Within DFT (r2SCAN), ScCr2B6 (space group P6/mmm) is found to have a magnitude of the Cr quadrupole coupling constant of 7.21 MHz, a highest NQR transition frequency for Cr of 3.60 MHz, a principal component of the electric field gradient at the boron site of -0.69 ×10²¹ V/m², an electric field gradient asymmetry η at the boron nucleus of 0.83, a magnitude of the B quadrupole coupling constant of 0.682 MHz and a highest NQR transition frequency for B of 0.378 MHz.